First-principles data

According to DFT (PBEsol), an individual Bi atom on the (100) surface of Mo has a nearest Mo neighbor distance at the minimum-energy binding site of 2.85 Å, an adatom height at the lowest-energy site, relative to the outermost atom of the clean surface of 1.76 Å, a q_Bader at the most stable adsorption site of -0.40 e and a magnitude of the adatom's Hirshfeld magnetic moment (spin only) at the lowest-energy site of 0.00 μ_B.